compound; space group; case; functional; ground-state Bader charge of Be [e]; Bader charge difference Δq of Be (defective minus pristine crystal) [e]
wurtzite BeO; No. 186; B_{Be}, charge -1, atom: Be with 4 O at 1.64 to 1.94 Å, 1 B at 1.84 Å and 1 Be at 2.10 Å, 1.8 Å from the defect; r²SCAN; 1.70; -0.02